Computed values

| formula | space group | system | functional | remark | result |
|---|---|---|---|---|---|
| amorphous SiO2 with 4.1 OH per nm² | - | band of the antisymmetric C-H stretch of CH3 bonded to Si (4 modes per cell) at the reacting site after the step O-H* + SiMe3(NC4H8) → O-SiMe2(NC4H8)* + CH4, 1.5 nm² cell | rev-vdW-DF2 | such values missed their lab check in r2SCAN+rVV10; one small patch, and a learned potential made the glass; the product may have lower forms | harmonic band position averaged over modes with intensities as weights 3019 cm⁻¹ |
| amorphous indium gallium oxide with an atomic In:Ga ratio of 1:5 | - | O atom (bonded to 1 In and 2 Ga; 3.73 Å from the defect) at interstitial H (charge -1; as a hydroxyl; nearest metals Ga at 2.5 Å, Ga at 2.6 Å, Ga at 2.8 Å, Ga at 3.0 Å and Ga at 3.2 Å) | HSE06 on r²SCAN geometries | such values missed their lab check; a learned potential made the glass; metals trap two of the electrons, and in HSE06 such forms are almost never as stable as charge +1; includes a lasting rearrangement of the glass | ¹⁷O quadrupolar coupling constant C_Q 5.00 MHz |
| hafnium at the coincidence-lattice interface of copper (111) with the nitrogen-terminated (0001) face of WC-type TaN | - | area per solute 0.66 nm², supercell with 4:3 surface cells, rotation angle 30°, in-plane strains in TaN of -0.6% and -0.6% | r²SCAN | this method missed its lab check; an idealized interface, with no sites tried inside the TaN; may depend strongly on the coverage; the two sides sheared, so it depends on the coverage; the fracture surfaces are metastable | free-surface minus interface segregation energy per solute atom (Rice-Wang, negative = embrittling), with the solute on the TaN fracture surface -1.03 eV; solute effect on work of separation, ΔW$_{sep}$ per unit area, solute on the TaN cleavage surface -0.25 J m-2 |
| beta-Si$_3$N$_4$ | - | Si–Si defect pair (Si$_{\mathrm{N}}$–Si$_{\mathrm{N}}$), charge -1, spin 1/2, on the N site with 3 Si at a mean 1.73 Å and the N site with 3 Si at a mean 1.73 Å, about C1 symmetry, nucleus: Si with 4 N at 1.70 to 1.77 Å, 2.99 Å from the atom with the most spin | HSE | this charge is never the stable one; the isotropic part lacks core polarization | ²⁹Si A-tensor principal component of least magnitude -45.5 MHz; ²⁹Si principal hyperfine coupling constant (intermediate in magnitude) -45.6 MHz; largest-magnitude principal value of the ²⁹Si hyperfine tensor -53.9 MHz |
| amorphous In-Ga-Zn oxide (In:Ga:Zn = 2:3:1) | - | Ga atom (neighbours O at 1.85, 1.93, 1.96, 1.98 and 2.12 Å; nearest metal Ga at 3.09 Å), defect-free, quenched sample 8 | HSE06 ΔSCF on r²SCAN geometries | not checked against measurements; a learned potential made the glass | core-electron binding energy shift ΔCEBE of Ga 2p from the Ga mean in the defect-free film 0.22 eV |
| Cl on O's site in amorphous Ga-Zn oxide (Ga:Zn = 5:1) | - | at an O site originally bonded to Ga at 1.79 Å, Ga at 1.88 Å, Ga at 1.91 Å | r²SCAN | a learned potential made the glass; not checked against measurements; one site in one model | Fermi level, counted upwards from the conduction band minimum, at which the ion takes two electrons and parts into a neutral O vacancy and a distant ion (charge +1) -0.59 eV |
| zinc-blende ZnS | #216 | Au substituting for Zn (Au$_{\mathrm{Zn}}$), spin state with total moment 1 μB for defect charge 0 and 0 μB for defect charge -1 | DD-r²SCAN | such values missed their lab check | vertical PL energy, conduction band electron captured by the defect at q = 0 2.37 eV; vertical excitation energy from the defect level to the CBM, initial charge state -1 3.00 eV; vertical emission energy for recombination of a valence band hole with the defect in charge state -1 0.93 eV; vertical optical ionization energy, hole to the valence band, initial charge state 0 1.57 eV |
| zinc-blende SiGe | F-43m | Ag on Si's site, an ordered alloy, charge -2, spin 1/2, about C1 symmetry, nucleus: Ge with 3 Si at 2.37 to 2.39 Å and 1 Ag at 2.49 Å, with the most spin | DD-PBE0 on HSE06 geometries | the isotropic part lacks core polarization | isotropic component of the germanium-73 hyperfine tensor -72.1 MHz; uniaxial part (A∥ − A$_{iso}$)/2 of the Ge-73 hyperfine tensor -11.8 MHz |